{"compound": "AgInSeS", "space_group": "Cc, #9", "system": "neutral point defect Vac_Ag, Ag-rich chemical potentials", "method": "r²SCAN+rVV10", "formation energy [eV]": 0.83}
{"compound": "YZrCo6", "space_group": "R3m, #160", "system": "neutral point defect Vac_Y, Y-rich chemical potentials", "method": "r²SCAN", "formation energy [eV]": 1.46}